First-principles data

According to DFT (r2SCAN), an In atom (bonded to 4 O; to 6 O without the defect; 2.98 Å from the defect) at an O vacancy holding two H (charge 0; as two H on metals; the missing O was bonded to 3 In and 1 Zn; nearest metals In at 2.1 Å, In at 2.1 Å, In at 2.1 Å, In at 3.3 Å and In at 3.8 Å) in amorphous In-Ga-Zn oxide (In:Ga:Zn = 4:1:1) (remark: not checked against measurements; a learned potential made the glass; includes a lasting rearrangement of the glass; with the core hole its sign may differ) has an initial-state In 1s core-level shift (CLS) from the mean In binding energy in the defect-free film of 0.30 eV and an In 1s BE shift (initial state only, same atom, defective minus pristine) of 0.15 eV.
At the harmonic transition-state theory on r²SCAN+rVV10//rev-vdW-DF2 level, the reaction Ir(acac)3* → Ir(acac)2* + acac* on Al/Ir-terminated IrAl(110) (acac: acetylacetonate) (remark: the same calculation in rev-vdW-DF2 missed its lab check on barriers; DFT didn't follow the whole path) shows a log10 kf(200 °C) in s⁻¹ of 4.3, a log10 kf(300 °C) in s⁻¹ of 5.9, a log10 kf(400 °C) in s⁻¹ of 7.0, a log10 of the backward rate constant in site⁻¹ s⁻¹ at 300 °C and unit coverages of -15.8 and a log10 of the reaction probability per gas-surface collision at 300 °C of -2.2.
According to RPBE on rescaled r²SCAN geometries, the bound F–vacancy pair, with the vacancy on the Al site, in copper dialuminide (I4/mcm) (F coordinated by 2 Al) (remark: not checked against measurements) has a binding energy of interstitial fluorine to the vacancy excluding ZPE (positive for attraction) of 0.63 eV and a F–vacancy binding energy (relative to interstitial F, positive for attraction, with r2SCAN ZPE correction) of 0.64 eV.
At the DFT (r2SCAN) level, a substitutional Rh atom (Rh_Si) in elemental silicon (q = +1) shows a Rh off-centering distance d_off of 0.00 Å.
At the PBEsol ΔSCF on HSE06 geometries level, an O atom (bonded to 2 Si at 1.65 to 1.66 Å with an angle of 138°; 2.3 Å from the defect's centre; 0.1 Å into the Si from the Si/SiO2 interface at the channel's upper face) at a Si dangling bond (backed by two Si and one O) with added Cl (charge 0; 0.2 Å into the Si from the Si/SiO2 interface at the channel's upper face) in a stack of HfO2/SiO2 on Si(001) (remark: atoms' shifts narrowly missed their lab check; one small model of the interface) shows an O 1s chemical shift relative to the same atom in the absence of the defect of 0.15 eV, an initial-state component of the O 1s CLS vs. the same atom in the defect-free cell of 0.20 eV and a screening part of the defect-induced O 1s core-level shift (same atom, with vs. without the defect) of -0.05 eV.
According to RPBE-D3//r²SCAN+rVV10, adsorbed CF2 on a fluorinated wz-ZnO (10-10) surface carrying 11.9 F atoms per nm² (coverage 0.75 per nm², reacted: split into CF (on O and Zn) and F (on Zn), 1 C-F bond opened) (remark: not checked against measurements; the surface is metastable, as it has a lower form; other products may be lower) has a reaction energy for chemisorption from the gas, with reaction at the surface (negative = exothermic) of -1.65 eV.
According to optB88-vdW//rev-vdW-DF2, an adlayer of Al(CH3) on Pt(111) (1.29 nm² cell) (remark: not checked against measurements) has a mean energy of formation per adsorbate from Al(s), CH4(g) and H2(g) at 0.8 per nm² of -2.12 eV, a mean energy of formation per adsorbate from Al(s), CH4(g) and H2(g) at 3.1 per nm² of -2.07 eV, a mean energy of formation per adsorbate from Al(s), CH4(g) and H2(g) at 4.7 per nm² of -2.03 eV, a mean energy of formation per adsorbate from Al(s), CH4(g) and H2(g) at 6.2 per nm² of -1.98 eV, a mean energy of formation per adsorbate from Al(s), CH4(g) and H2(g) at 7.8 per nm² of -1.82 eV and a mean energy of formation per adsorbate from Al(s), CH4(g) and H2(g) at 8.6 per nm² of -1.71 eV.
At the r²SCAN+rVV10 level, one Ni atom on suspended single-layer 1H-MoTe2 with two vertically aligned Te vacancies, one per face (adatom binding site, substrate supercell of 61 atoms) shows an energy of the highest occupied state referenced to the atom-side vacuum level of -5.01 eV and a LUMO energy relative to the vacuum level on the atom's side of -3.96 eV.
According to r²SCAN+rVV10//rev-vdW-DF2, Ru(10-15) slab with a CHC adsorbate layer (slab cell with a surface area of 1.35 nm²) (remark: at best metastable in rev-vdW-DF2) has an average formation energy per adsorbate at a coverage of 10.3 nm⁻², relative to gas-phase CH4 and H2 of 2.63 eV.
According to r²SCAN+rVV10, Pca2₁ ZrO2 with In on 6.25% and Nb on 6.25% of the cation sites (stress-free, single Zr28In2Nb2O64 special quasirandom structure, collective polarization reversal through the Pbcm intermediate with oxygen crossing the cation planes) has an average displacement of the anions with respect to the cations of 0.698 Å and a path-averaged Z* per anion of -2.02 e.
At the r²SCAN+rVV10 level, the reaction Hf* + TMEDA(g) → Hf(TMEDA)* (TMEDA = tetramethylethylenediamine) at the added Hf atom (originally bonded to 6 F) on HfF4(100) with one added HfF4 unit (1.52 nm² cell) (remark: not checked against measurements) shows a ΔE_uptake of the ligand of -3.03 eV.
According to RPBE + dilute-defect thermodynamics, RhSi (Pnma) (0.2 at.% excess Si) (remark: the same calculation in r2SCAN missed its lab check on diffusion in compounds; a lower path may exist) has an effective activation energy for Rh vacancy-mediated diffusion along the a axis at 300 °C (formation + migration) of 3.00 eV, a Q_eff ∥ a (300 °C, Rh antisite-vacancy pair, formation + migration) of 9.92 eV, a Q_eff ∥ a (300 °C, Si antisite-vacancy pair, formation + migration) of 2.71 eV, an effective activation energy for divacancy-mediated diffusion along the a axis at 300 °C (formation + migration) of 4.51 eV, an effective activation energy for Rh interstitial-mediated diffusion along the a axis at 300 °C (formation + migration) of 6.17 eV and an effective activation energy for Si interstitial-mediated diffusion along the a axis at 300 °C (formation + migration) of 2.72 eV.
At the transition-state theory with Eckart tunneling on r²SCAN-D4//ωB97X-D3(BJ) level, BCl3 + H2O2 → BCl2OOH + HCl (gas-phase protonolysis) (remark: the same calculation in ωB97M-V missed its lab check on rates) shows a log10(k∞/cm³ molecule⁻¹ s⁻¹) at 100 °C of -18.3, a log10(k∞/cm³ molecule⁻¹ s⁻¹) at 200 °C of -17.4, a log10(k∞/cm³ molecule⁻¹ s⁻¹) at 300 °C of -16.7 and a log10(k∞/cm³ molecule⁻¹ s⁻¹) at 400 °C of -16.2.
At the PBEsol on r²SCAN geometries level, diffusion of interstitial Co in titanium(III) nitride (Fm-3m) (remark: not checked against measurements) shows an Em (3D) of 1.12 eV and a formation energy of the highest transition state for Co migration, referenced to bulk Co of 7.04 eV.
At the DFT (LDA) level, wurtzite GaN co-doped with Sr (12.5% of cation sites) and Ti (12.5% of cation sites) (zero external stress, single Ga36Sr6Ti6N48 SQS cell, concerted ferroelectric switching via layered hexagonal geometry) (remark: not checked against measurements) shows an activation barrier for ferroelectric switching of 333.8 meV per formula unit, a relative energy of the reversed state (initial state = 0, dopants not redistributed) of -3.2 meV per formula unit and a half the switched polarization along c of 125.4 μC cm⁻².
According to r²SCAN+rVV10, HfO2:Ce in the polar orthorhombic phase at 6.25% cation substitution, the dopants filling adjacent (010) cation planes in turn (σ = 0, Hf30Ce2O64 supercell) has a Ce effective coordination number of 6.7, an average first-shell bond length of Ce of 2.263 Å, a Hf effective coordination number of 6.8, an average first-shell bond length of Hf of 2.134 Å, an O effective coordination number of 3.4 and an average first-shell bond length of O of 2.138 Å.